Computed values

Crystal	Case	Method	Remark	avg. reaction energy, zero to current coverage [eV]
rearranged form of amorphous HfO2 with F, after replacing 2.5 O per nm² by 2 F each	reaction O(surface) + F2(g) → 2 F(surface) + 1/2 O2(g), 1.20 nm² cell	HSE06//r2SCAN+rVV10	not checked against measurements; a rebuilt layer, which a real surface needn't reach; one patch of a glass that a learned potential made; the slab may be too thin	-4.63